Simulation summary

PBEsol on HSE06 geometries run on monoclinic ZrO2 (P21/c), C on O's site next to Nb on Zr's site, charge -2, spin 1/2, on the O site with 4 Zr at a mean 2.21 Å, about C1 symmetry, nucleus: Nb with 1 C at 2.02 Å and 6 O at 2.10 to 2.33 Å, part of the defect and with the most spin (remark: transition-metal guests' couplings missed their lab check; much of the isotropic part may be the PAW potential's error; the PAW potential put a test molecule's isotropic part far off; the orbital term is left out, and may be large) finished: isotropic part of the ⁹³Nb hyperfine tensor = -136 MHz